Calculated properties

SrCeN2 (strontium cerium nitride) (R3m, no. 160) / r²SCAN (remark: the magnetic order is undecided) / magnetization M: 0.02 μB per atom
cesium hexabromobismuthate(III) (Cs3BiBr6) (I4/m, no. 87) / r²SCAN+rVV10 / magnetization M: 0.00 μB per atom
Ba3MoTc2O9 (C2/m) / r²SCAN+U / magnetization M: 0.00 μB per atom
intermetallic GdAu2Zn (Fm-3m, no. 225) / r²SCAN / magnetization M: 1.83 μB per atom
calcium orthostannate (Ca2SnO4) (Pbam, no. 55) / r²SCAN / magnetization M: 0.00 μB per atom
Sr4Sn3VO12 (P21/c) / r²SCAN+U / magnetization M: 0.00 μB per atom
intermetallic GdPtAl3 (I4mm, no. 107) / r²SCAN (remark: the magnetic order is undecided) / magnetization M: 1.45 μB per atom
BRe3Si2Ti3 (P3, no. 143) / r²SCAN / magnetization M: 0.00 μB per atom
CsCr2F7 (cesium chromium fluoride) (Cmcm, no. 63) / r²SCAN+rVV10 / magnetization M: 0.00 μB per atom
Tl2ZnSnSe4 (I-4) / HSEsol / magnetization M: 0.00 μB per atom
BaMnO4 (I41/a) / r²SCAN+U / magnetization M: 0.17 μB per atom
Fr3SnBr5 (francium tin bromide) (Pnma, no. 62) / r²SCAN+rVV10 / magnetization M: 0.00 μB per atom
Ti5Be2B4 (titanium beryllium boride) (P-4m2, no. 115) / r²SCAN (remark: the magnetic order is undecided) / magnetization M: 0.02 μB per atom
Rb3P (P63/mmc) / PBE / magnetization M: 0.00 μB per atom
LiSb3Si2 (Imm2, no. 44) / HSEsol / magnetization M: 0.00 μB per atom
monoclinic germanium arsenide / rev-vdW-DF2 / magnetization M: 0.00 μB per atom
S3Cl (C2/m) / r²SCAN+D3 / magnetization M: 0.00 μB per atom
HfTaP (Pnma) / r²SCAN / magnetization M: 0.00 μB per atom
vacancy-ordered double perovskite rubidium hexabromostannate (Fm-3m, no. 225) / HSEsol / magnetization M: 0.00 μB per atom
CaK3O8P2 (C2/m, no. 12) / r²SCAN (remark: the magnetic order is undecided) / magnetization M: 0.07 μB per atom
Ag2TaNbO6 (R3) / r²SCANh / magnetization M: 0.00 μB per atom
Rh2VGe (rhodium vanadium germanide) (I4/mmm, no. 139) / r²SCAN / magnetization M: 0.00 μB per atom
Sc3PbO (scandium lead oxide) (Pm-3m, no. 221) / PBE / magnetization M: 0.00 μB per atom
intermetallic MgIrGa2 (Fm-3m, no. 225) / PBE / magnetization M: 0.00 μB per atom
LiN2P (Pna21, no. 33) / r²SCAN / magnetization M: 0.00 μB per atom
CoAlCr2O6 (cobalt aluminum chromium oxide) (R3, no. 146) / r²SCAN+U / magnetization M: 0.60 μB per atom
YPtSn (P-62m) / r²SCAN / magnetization M: 0.00 μB per atom
TlAg3Te2 (Ama2) / PBE / magnetization M: 0.00 μB per atom
lithium chromate (Li2CrO4) (Cmcm, no. 63) / r²SCAN / magnetization M: 0.00 μB per atom
Ca3Fe3O8 (Cm) / r²SCAN+U / magnetization M: 0.29 μB per atom
BaCe2VN5 (barium cerium vanadium nitride) (Immm, no. 71) / r²SCAN / magnetization M: 0.00 μB per atom
magnesium orthosilicate (Mg2SiO4) (Fd-3m, no. 227) / r²SCAN / magnetization M: 0.00 μB per atom